Simulation summary

crystal & space group & case & theory & calculated energy band gap [eV] \\
\hline
hexagonal CoPt2 intermetallic & P-62m, No. 189 & - & HISS & 0.00 \\
monoclinic La3In2Ga2 intermetallic & C2/m, No. 12 & (010) face, d_slab = 10.4 Å & HSE12 & 0.00 \\
RuPb8 & P-62m & - & vdW-DF2 & 0.00 \\
(100) tetragonal scandium niobium silicide ScNbSi surface & P4/nmm, No. 129 & d_slab = 3.8 Å & HSE06 & 0.00 \\
monoclinic NiAuSn3 intermetallic & P21/c, No. 14 & (001) face, d_slab = 8.4 Å & HISS & 0.00 \\
Ra2TeH2 & - & (101) film, about 8 Å thick (on the ordered crystal's own axes), with Cl for the outermost H & HSE06 & 2.80 \\
Nb2W3Mo4 & P-3m1 & (0001) surface, 16.6 Å film & HISS+SOC & 0.00 \\
(100) tetragonal MgAg2GeTe4 surface & I-42m, No. 121 & d_slab = 9.5 Å & r2SCAN & 0.52 \\
Co2Ni3As2 & - & (010) film, about 11 Å thick (on the ordered crystal's own axes), with Fe for the outermost Co & N12 & 0.00 \\
(11-20) rhombohedral chromium tantalum niobium carbide Cr2TaNbC4 surface & R-3m, No. 166 & d_slab = 6.1 Å & HSE06 & 0.00 \\
orthorhombic V3WIr4 intermetallic & Imm2, No. 44 & - & BEEF-vdW & 0.00 \\
tetragonal MnN (manganese mononitride) & I4/m, No. 87 & (110) face, d_slab = 5.3 Å & PBEsol & 0.00 \\
trigonal molybdenum manganese gallium carbide MoMnGaC & P-3m1, No. 164 & - & HSE06 & 0.00 \\
HfZrVS6 & Cm & sheet, 1 layer & HSEsol & 0.91 \\
(10-11) trigonal Ba2SeH2 surface & P-3m1, No. 164 & d_slab = 13.9 Å & HISS & 2.97 \\
Fe2PdNi6 intermetallic & - & slab model of the (001) surface, ca. 7 Å thick, in the ordered crystal's own setting, outermost Ni sites occupied by Mn & HSE06 & 0.00 \\